Simulation summary

Y6Zn2In (space group Immm, orthorhombic) by r2SCAN meta-GGA → resistivity–mean free path product along the worst axis 58.5 ×10⁻¹⁶ Ω m²
ZrAu5 (space group C2/m) by r2SCAN meta-GGA → resistivity–mean free path product along the worst axis 18.9 ×10⁻¹⁶ Ω m²